## 4H-carborundum in No. 186, nearest-neighbor Cl_C–V_Si pair, 4H, charge state 0, S = 1/2, hexagonal C and quasi-cubic Si sites, approximately C1 symmetry
r2SCAN on HSE06 geometries results
net spin on all the C atoms: 0.96 electrons
net spin on all the Cl atoms: 0.01 electrons
net spin on all the Si atoms: 0.03 electrons